Computed values

tetragonal Mn2FeCo2IrAl2 (P-4m2, #115) by DFT-r2SCAN => wavelength of the reflectance dip 500 nm, reflectance R(λ_dip) 48 %
orthorhombic CaY4Sb5 (Immm, #71) by r²SCAN+rVV10 => wavelength of the reflectance dip 490 nm, reflectance R(λ_dip) 30 %
rhombohedral Y2Mg3Cu (R-3m, #166) by DFT-r2SCAN => wavelength of the reflectance dip 440 nm, reflectance R(λ_dip) 43 %
Sr2TaNbO6 (Fm-3m) by DFT-r2SCAN => wavelength of the reflectance dip 420 nm, reflectance R(λ_dip) 2 %
hexagonal V3InSb5 (P6/mmm, #191) by r²SCAN+rVV10 => wavelength of the reflectance dip 530 nm, reflectance R(λ_dip) 46 %
cubic Y2MnGa6 (Fm-3m, #225) by DFT-r2SCAN => wavelength of the reflectance dip 530 nm, reflectance R(λ_dip) 52 %
tetragonal V2CrAl (P4/mmm, #123) by DFT-r2SCAN => wavelength of the reflectance dip 460 nm, reflectance R(λ_dip) 53 %
tetragonal ThOs2Si2 (I4/mmm, #139) by DFT-r2SCAN => wavelength of the reflectance dip 720 nm, reflectance R(λ_dip) 35 %
rhombohedral Mn2Cu4InSn (R-3m, #166) by DFT-r2SCAN => wavelength of the reflectance dip 490 nm, reflectance R(λ_dip) 46 %
monoclinic Sc5HfN6 (C2/m, #12) by DFT-r2SCAN => wavelength of the reflectance dip 750 nm, reflectance R(λ_dip) 1 %
rhombohedral Sc4NiRh2Zn (R-3m, #166) by DFT-r2SCAN => wavelength of the reflectance dip 480 nm, reflectance R(λ_dip) 29 %
hexagonal ScIr4B (P6/mmm, #191) by DFT-r2SCAN => wavelength of the reflectance dip 450 nm, reflectance R(λ_dip) 56 %
monoclinic Ca2MgRh2In3 (Cm, #8) by DFT-r2SCAN => wavelength of the reflectance dip 450 nm, reflectance R(λ_dip) 48 %
orthorhombic ScMo (Imma, #74) by DFT-r2SCAN => wavelength of the reflectance dip 660 nm, reflectance R(λ_dip) 52 %
tetragonal ZrNiPt2 (I4/mmm, #139) by DFT-r2SCAN => wavelength of the reflectance dip 660 nm, reflectance R(λ_dip) 48 %
A15 Nb3Si (Pm-3n, #223) by DFT-r2SCAN => wavelength of the reflectance dip 430 nm, reflectance R(λ_dip) 52 %
PuRu3C (Pm-3m) by DFT-r2SCAN => wavelength of the reflectance dip 440 nm, reflectance R(λ_dip) 46 %
rhombohedral tin ditelluride (R-3m, #166) by r²SCAN+rVV10 => wavelength of the reflectance dip 450 nm, reflectance R(λ_dip) 31 %
orthorhombic CaAg2GaAl (Imm2, #44) by DFT-r2SCAN => wavelength of the reflectance dip 620 nm, reflectance R(λ_dip) 62 %
tetragonal Ag2CuGaSe4 (I-4, #82) by DFT-r2SCAN => wavelength of the reflectance dip 580 nm, reflectance R(λ_dip) 3 %
Sc3PdAg2 (P4/mmm) by DFT-r2SCAN => wavelength of the reflectance dip 490 nm, reflectance R(λ_dip) 29 %
tetragonal Sr2Cu4InSn3 (P-4m2, #115) by DFT-r2SCAN => wavelength of the reflectance dip 420 nm, reflectance R(λ_dip) 38 %
tetragonal NbNiAuAl (P4mm, #99) by DFT-r2SCAN => wavelength of the reflectance dip 470 nm, reflectance R(λ_dip) 45 %
orthorhombic V4WRu (Cmmm, #65) by DFT-r2SCAN => wavelength of the reflectance dip 420 nm, reflectance R(λ_dip) 57 %